compound & case & functional & remark & result \\
\hline
isolated slab with 4 metal-atom layers built from bulk ferroelectric Pca21 ZrO2 in the (100) orientation & c as the polar axis, 2 O removed from each side per 26 Å² cell, 2 F added for every O removed & r2SCAN+rVV10 & not checked against measurements & interlayer spacing between cation layers 1 and 2 (numbered from the surface, averaged over both faces) 2.661 angstrom; interlayer spacing between cation layers 2 and 3 (numbered from the surface, averaged over both faces) 2.634 angstrom \\
hydrolytic Si–N scission mediated by aqueous NH3 in a Si(NH2)3-N(SiH3)2 cluster representing silicon nitride & associative attack at 1 molar etchant, with 3 more water molecules included explicitly & PBE0-D3(BJ)/SMD//B3LYP-D4 & this method missed its lab check & G_rel of the reactant complex (RC) at 25 °C, with the infinitely separated reactants set to zero 13.9 kJ mol⁻¹; Gibbs free energy difference ΔG at 25 °C of transition state 1 (Si-O formation accompanied by H transfer) with respect to the sum of the isolated reactants 60.0 kJ mol⁻¹; G(first intermediate, adduct) − G(separated reactants) at 25 °C 59.0 kJ mol⁻¹; ΔG of TS2 vs. separated reactants (H transfer, 25 °C) 59.2 kJ mol⁻¹; Gibbs free energy of the second intermediate (adduct) relative to the separated reactants at 25 °C 8.0 kJ mol⁻¹; G(INT3, adduct) − G(separated reactants) at 25 °C 36.7 kJ mol⁻¹ \\